Simulation summary

RhSr₃N₃ (P6₃/m) / DFT (r2SCAN) / formation enthalpy: -0.61 eV atom⁻¹
cubic antiperovskite Mg₃AsN / DFT (r2SCAN) / formation enthalpy: -0.88 eV atom⁻¹
Mn₂RbTe₄ (P2/m) / DFT (r2SCAN) / formation enthalpy: -0.61 eV atom⁻¹
orthorhombic InS (Pnnm) / HSEsol / formation enthalpy: -0.64 eV atom⁻¹ [experimental value: formation enthalpy -138.1 kJ/mol (298.15 K)]
Sc₂SbS (P6₃/mmc) / DFT (r2SCAN) / formation enthalpy: -1.58 eV atom⁻¹
Ga₃NiHf₂ (Cm) / DFT (r2SCAN) / formation enthalpy: -0.57 eV atom⁻¹
Sr3CuNb2O9 (C2/m) / DFT (r2SCAN) / formation enthalpy: -2.87 eV atom⁻¹
AuSeO₃ (P1̄) / r²SCAN+rVV10 / formation enthalpy: -0.50 eV atom⁻¹
MoRhSi (Pnma) / DFT (r2SCAN) / formation enthalpy: -0.58 eV atom⁻¹
La4Ga3Ge (Pmm2) / DFT (r2SCAN) / formation enthalpy: -0.78 eV atom⁻¹
corundum-type Mg4Ta2O9 (P-3c1) / r²SCAN+rVV10 / formation enthalpy: -3.14 eV atom⁻¹
CrV (Pm3̄m) / DFT (r2SCAN) / formation enthalpy: 0.03 eV atom⁻¹
ZrAuGa (P-6m2) / DFT (r2SCAN) / formation enthalpy: -0.68 eV atom⁻¹
BaAl₂O₇B₂ (R32) / DFT (r2SCAN) / formation enthalpy: -3.06 eV atom⁻¹
Zn₂CuSr₃ (Pnma) / DFT (r2SCAN) / formation enthalpy: -0.14 eV atom⁻¹
orthorhombic strontium stannate (Pnma) / DFT (r2SCAN) / formation enthalpy: -2.48 eV atom⁻¹